formula, symmetry, system, method, result
AlS, "P6_3mc, hexagonal", cell parameters taken from GaS, PBEsol+D3(BJ), theoretical electronic band gap 1.1 eV
Zr4Mo2ON, P-3m1, -, GGA-PBE, formation enthalpy -0.9 eV/atom